| crystal | case | functional | remark | result |
|---|---|---|---|---|
| pyridine adsorbed on amorphous HfO2 with 6.7 OH per nm² | coverage 0.84 per nm², intact | r2SCAN+rVV10 | not checked against measurements; one small patch, and a learned potential made the glass | E_ads (negative for stable adsorption) -1.37 eV |
| Ru(10-11) with adsorbed Al(CH3)3 | - | optB88-vdW//rev-vdW-DF2 | the same calculation in rev-vdW-DF2 missed its lab check; some starts fell apart, so it may be short-lived | adsorption energy (negative values indicate binding) -2.25 eV; E_f [reference phases: Al(s), CH4(g), H2(g)] -0.43 eV |